First-principles data

Lu4SeS3 (space group Pm-3m) | PBEsol+D3(BJ) (remark: doubtful: it includes the strain energy of another functional's geometry) | energy of mixing from LuS and LuSe in the Fm-3m structure 23.21 meV/atom